Si dangling bond (backed by three O) with added O near the interface of SiO2 on the polar faces of 4H-SiC, in a-SiO2 4.6 Å from interface 1, the Si-face 4H-SiC(0001)/a-SiO2 interface
functional: TASK
remark: one site in one model; shallow levels aren't counted; a lower structure may be missing; the passivant also bonds to other atoms
stable charge state at the VBM of 4H-SiC: 0.00 e
q at EF = E_CBM (4H-SiC): -1 e